H2(ads) → 2 H(ads) on Al/Ir-terminated IrAl(110), I precoverage 4.9 nm⁻², 1.02 nm² cell; RPBE//rev-vdW-DF2; transition-state energy relative to the separately adsorbed products 1.68 eV; saddle-point energy with respect to the gaseous reactant 1.33 eV
N-doped Pca2₁ HfO2 with N substituting on 3.12% of the anion sublattice and compensating O vacancies on 1.56% of O sites, (111) film at -2% biaxial strain, Hf32O61N2 cell, uniform polarization reversal with oxygen crossing the cation planes, through Pbcm; r²SCAN+rVV10; mean anion displacement relative to the cations 0.677 Å; effective charge per anion over the polarisation reversal path -2.03 e
β-Si3N4(0001) with surface densities of 6.0 nm⁻² for OH and 6.0 nm⁻² for NH, band of the O-H stretch of hydrogen-bonded OH bonded to Si (one mode per cell) at the reacting site after the step O-H* + SiMe3(NMe2) → O-SiMe3* + HNMe2, 1.5 nm² cell; rev-vdW-DF2 (remark: not checked against measurements; the product may have lower forms); surface-normal component of the infrared intensity per cell 3.6 km/mol
reaction Co(tmeda)Cl2* → Co(CH3N(CH3)CH2CHN(CH3)CH3)Cl2* + H* on Si-terminated CoSi2(111) precovered with 5.4 CH3 per nm², 1.49 nm² cell, tmeda: tetramethylethylenediamine; harmonic transition-state theory on RPBE//rev-vdW-DF2 (remark: the surface itself rearranges; only an estimate, as no saddle converged; may be too fast, as any rise to the separated fragments isn't counted); decadic logarithm of the forward rate coefficient in s⁻¹ at 200 °C -3.7; decadic logarithm of the forward rate coefficient in s⁻¹ at 300 °C -1.0; decadic logarithm of the forward rate coefficient in s⁻¹ at 400 °C 1.0